{"formula": "dinickel silicide", "sg": "Pnma, orthorhombic", "case": "Cl bound to the Ni vacancy, Ni vacancy plus Cl, lowest of the inequivalent sites, 8 Ni in the first shell, one Si atom hopped from its own site onto an Ni site, vacancy formation energy included, Cl reference HCl minus released H2, removed Ni relative to pure Ni", "xc": "RPBE on rescaled r2SCAN geometries", "remark": "not checked against measurements", "solution energy (without zero-point energy) [eV]": 5.91, "solution energy (with zero-point energy from r2SCAN) [eV]": 5.90}
{"formula": "tin dioxide", "sg": "P42/mnm, tetragonal", "case": "brittle cleavage parallel to the (101) crystallographic plane, rutile form, two oxygen-terminated surfaces, layer spacing at the cut 1.03 Å before cleavage", "xc": "HSE06 on r2SCAN geometries", "remark": "not checked against measurements", "relaxed work of separation (both faces together, in the 1×1 cell) [J/m²]": 3.26}
{"formula": "SiO2/Si3N4 stack", "case": "N atom (bonded to 1 H at 1.01 Å and 2 Si at 1.71 to 1.75 Å; 5.1 Å from the defect's centre; 2.9 Å into the amorphous Si3N4 from the other interface) at an N vacancy (charge -1; 5.8 Å into the amorphous Si3N4 from the interface) in a stack", "xc": "HSE06 hybrid DFT", "remark": "one small model of the interface; a lower structure may be missing", "intrinsic-atomic-orbital (IAO) charge of N (ground state) [e]": -1.03}
{"formula": "decomposition of surface-bound RhCl3 to surface-bound RhCl2 and Cl on Si-terminated MnP-type RhSi(011) (b < a < c) bearing a Rh precoverage of 20.2 per nm²", "case": "1.58 nm² surface supercell", "xc": "harmonic transition-state theory on optB88-vdW//rev-vdW-DF2", "remark": "the same calculation in rev-vdW-DF2 missed its lab check on clean surfaces' barriers; the saddle is mainly another motion than the bond's breaking; may be too fast, as any rise to the separated fragments isn't counted", "log10 of the reaction probability per collision from the gas (300 °C)": 0.0}
{"formula": "amorphous In-Ga-Zn oxide (In:Ga:Zn = 3:1:1)", "case": "Ga atom (bonded to 4 O; 2.57 Å from the defect) at interstitial H (charge -1; as a hydroxyl; nearest metals Ga at 2.6 Å, Ga at 2.7 Å, In at 2.7 Å, In at 2.8 Å and In at 3.2 Å)", "xc": "HSE06 on r2SCAN geometries", "remark": "such values missed their lab check; a learned potential made the glass; metals trap two of the electrons, and in HSE06 such forms are almost never as stable as charge +1", "quadrupole coupling C_Q of ⁷¹Ga [MHz]": -16.0}
{"formula": "amorphous ternary oxide containing gallium and zinc in a mole ratio of 2 to 1", "case": "Ga atom (bonded to 5 O at 1.82 to 2.03 Å), defect-free quenched configuration #3", "xc": "r2SCAN meta-GGA", "remark": "such values missed their lab check; a learned potential made the glass", "quadrupole coupling C_Q of ⁷¹Ga [MHz]": -12.3, "field-gradient asymmetry η": 0.73}
{"formula": "titanium nitride(243)", "sg": "Fm-3m, cubic", "case": "unreconstructed vicinal of Ti-terminated (111), edge termination lowest in energy in PBEsol at midpoint chemical potentials, minimum coordination 3 (on Ti), Δn_N = +1 per period relative to crystal and terraces", "xc": "LDA on rescaled PBEsol geometries", "remark": "not checked against measurements", "work function [eV]": 4.18, "measured": "TiN (Fm-3m): work function 4.7 eV"}
{"formula": "polar Pca2₁ HfO2 with cation-site Gd and anion-site F fractions of 12.5% and 6.25% respectively", "case": "0 GPa, Hf28Gd4O60F4 quasirandom supercell, single configuration", "xc": "r2SCAN+rVV10", "mean Bader charge of Gd [e]": 2.22, "mean Bader charge of Hf [e]": 2.73, "mean Bader charge of O [e]": -1.37, "mean Bader charge of F [e]": -0.82}
{"formula": "substitutional zinc (Zn_Al) near the interface in an amorphous Al2O3-on-In3GaZn2O8 stack, both layers amorphous", "case": "d = 1.2 Å from interface 2 into a-Al2O3, local coordination 4 × O", "xc": "TASK", "remark": "one site in one model; one charge is only metastable; the same calculation in HSE06 missed its lab check", "transition level above valence band of amorphous In3GaZn2O8 (0/-1) [eV]": -0.40}
{"formula": "AlN (0001) face with adsorbed fluorine (F/top-layer Al atomic ratio = 0.75)", "case": "Si atom (bonded to 4 Cl, and to F of the surface) of intact adsorbed SiCl4, adsorbed at an areal density of 1.00/nm²", "xc": "HSE06 ΔSCF on r2SCAN+rVV10 geometries", "remark": "not checked against measurements; the slab has an unscreened polarization field; at best metastable, as a reacted form is lower; a bond of the surface opens", "core-level Si 2p3/2 binding-energy shift (relative to Si bonded to 4 Cl in gaseous SiCl4) [eV]": 1.01}
{"formula": "amorphous InGaZnO_x (In/Ga/Zn molar ratio 3/2/1)", "case": "O atom (bonded to 2 In and 2 Ga; 3.88 Å from the defect) at interstitial H (charge +1; as a hydroxyl; nearest metals Ga at 2.4 Å, In at 2.5 Å, In at 2.8 Å, In at 2.9 Å and In at 3.0 Å)", "xc": "r2SCAN meta-GGA", "remark": "such values missed their lab check; a learned potential made the glass", "quadrupole coupling C_Q of ¹⁷O [MHz]": 1.93, "field-gradient asymmetry η": 0.22}
{"formula": "Al(CH3)3 on Al-terminated NiAl(100)", "xc": "optB88-vdW//rev-vdW-DF2", "remark": "the same calculation in rev-vdW-DF2 missed its lab check on binding energies; some starts fell apart, so it may be short-lived", "harmonic free energy of adsorption at 10 Pa (200 °C) [eV]": -0.03, "harmonic free energy of adsorption at 10 Pa (300 °C) [eV]": 0.26, "harmonic free energy of adsorption at 10 Pa (400 °C) [eV]": 0.55}